Simulation summary

Formula & Case & Method & Remark & Result \\
\hline
amorphous InGaO_x (In/Ga = 1/2) & Ga atom (bonded to 4 O; 3.73 Å from the defect) at an O vacancy holding one H (charge +1; as H on metal; the missing O was bonded to 1 In and 2 Ga; nearest metals Ga at 1.8 Å, Ga at 1.9 Å, In at 2.1 Å, Ga at 3.0 Å and Ga at 3.3 Å) & HSE06 on r2SCAN geometries & such values missed their lab check; a learned potential made the glass & C_Q(⁷¹Ga) 24.7 MHz \\
amorphous InGaZnO$_{4}$ (a-InGaZnO$_{4}$) & Ga atom (bonded to 5 O; 3.16 Å from the defect) at an O vacancy with one H 2.3 Å away (charge -1; as H on metal; the missing O was bonded to 3 In and 1 Ga; the metals nearest to the vacant site are In at 1.9 Å, In at 1.9 Å, Ga at 2.1 Å, In at 2.6 Å and Ga at 3.6 Å) & HSE06 on r2SCAN geometries & such values missed their lab check; a learned potential made the glass; it may ionize in a larger cell; metals trap two of the electrons, and in HSE06 such forms are almost never as stable as charge +1 & C_Q(⁷¹Ga) -22.5 MHz \\
amorphous InGaO_x (In/Ga = 1/5) & Ga atom (with a share of the trapped electrons; neighbours O at 1.84, 1.91 and 1.97 Å; nearest metal Ga at 2.43 Å; 1.39 Å from the defect) at an O vacancy with one H 2.9 Å away (charge -1; as H on metal; the missing O was bonded to 4 Ga; the metals nearest to the vacant site are Ga at 1.4 Å, Ga at 1.5 Å, Ga at 2.4 Å, Ga at 3.5 Å and Ga at 3.8 Å) & HSE06 on r2SCAN geometries & such values missed their lab check; a learned potential made the glass; metals trap two of the electrons, and in HSE06 such forms are almost never as stable as charge +1; the sign means little, as η is near 1 & C_Q(⁷¹Ga) -25.1 MHz; EFG asymmetry parameter η 0.91 \\
amorphous InGaZnO_x (In/Ga/Zn molar ratio 1/1/4) & Ga atom (bonded to 4 O; 3.71 Å from the defect) at an O vacancy (charge 0; the missing O was bonded to 1 Ga and 2 Zn; nearest metals Ga at 1.5 Å, Zn at 1.7 Å, Zn at 2.2 Å, Zn at 3.1 Å and Zn at 3.2 Å) & LAK on r2SCAN geometries & such values missed their lab check; a learned potential made the glass & C_Q(⁷¹Ga) 14.7 MHz \\
amorphous In-Ga-Zn oxide (In:Ga:Zn = 4:1:1) & Ga atom (neighbours O at 1.82, 1.83, 1.84 and 1.98 Å; nearest metal Ga at 3.11 Å; 2.52 Å from the defect) at interstitial H (charge +1; as a hydroxyl; nearest metals Zn at 2.4 Å, Ga at 2.5 Å, In at 2.6 Å, In at 2.8 Å and In at 2.9 Å) & LAK on r2SCAN geometries & such values missed their lab check; a learned potential made the glass & C_Q(⁷¹Ga) 27.7 MHz; EFG asymmetry parameter η 0.33 \\
amorphous GaZnO_x (Ga/Zn = 1/1) & Ga atom (bonded to 4 O; 2.60 Å from the defect) at interstitial H (charge -1; as a hydroxyl; nearest metals Zn at 2.4 Å, Ga at 2.5 Å, Ga at 2.6 Å, Zn at 2.6 Å and Ga at 2.9 Å) & LAK on r2SCAN geometries & such values missed their lab check; a learned potential made the glass; metals trap two of the electrons & C_Q(⁷¹Ga) 19.0 MHz \\
amorphous Ga2O3 & Ga atom (bonded to 5 O; 3.56 Å from the defect) at an O vacancy holding one H (charge -1; as H on metal; the missing O was bonded to 3 Ga; nearest metals Ga at 1.6 Å, Ga at 1.9 Å, Ga at 2.1 Å, Ga at 3.2 Å and Ga at 3.4 Å) & r²SCAN & such values missed their lab check; a learned potential made the glass; metals trap two of the electrons & C_Q(⁷¹Ga) 9.3 MHz; EFG asymmetry parameter η 0.76 \\
amorphous InGaZnO_x (In/Ga/Zn molar ratio 1/4/1) & Ga atom (bonded to 4 O; 3.53 Å from the defect) at an O vacancy holding one H (charge -1; as H on metal; the missing O was bonded to 1 In and 2 Ga; nearest metals Ga at 1.8 Å, Ga at 2.0 Å, In at 2.5 Å, Zn at 3.3 Å and Ga at 3.4 Å) & r²SCAN & such values missed their lab check; a learned potential made the glass; it may ionize in a larger cell; metals trap two of the electrons, and in HSE06 such forms are almost never as stable as charge +1 & C_Q(⁷¹Ga) -20.9 MHz; EFG asymmetry parameter η 0.41 \\